Calculated properties

SevenNet-0 (machine-learned potential) run on Ga3NiSc3Ge2 in P-62m, hexagonal finished: formation energy = -0.7 eV per atom
PET-OMat-S (machine-learned potential) run on AuAg3Pd4V4 in C2, monoclinic finished: formation energy = 0.0 eV per atom
PET-OMat-S (machine-learned potential) run on Pd4HfMg3 in P4/mmm, tetragonal finished: formation energy = -0.7 eV per atom
PBEsol run on Al3PtTi2 in P6_3/mmc, hexagonal finished: formation energy = -0.7 eV per atom
r²SCAN run on Cu2Au6Ag2Mn in C2/m, monoclinic finished: formation energy = -0.1 eV per atom
PET-OMat-S (machine-learned potential) run on AlHf2N MAX phase finished: formation energy = -1.1 eV per atom
r²SCAN run on W3Ti in R-3m, rhombohedral finished: formation energy = 0.0 eV per atom
PET-OMat-S (machine-learned potential) run on VTi2Ge6 in C222, orthorhombic finished: formation energy = -0.3 eV per atom
PET-OMat-S (machine-learned potential) run on Zn2AgCu3Ge2Se8 in C2, monoclinic finished: formation energy = -0.3 eV per atom
PBEsol run on Zn3RhCa2 in P6_3/mmc, hexagonal finished: formation energy = -0.4 eV per atom
LDA run on Y3AgZn2 in P4/mmm (remark: doubtful: it includes the strain energy of another functional's geometry) finished: formation energy = -0.3 eV per atom
r²SCAN run on VTiNb2O8 in Cmmm, orthorhombic finished: formation energy = -2.9 eV per atom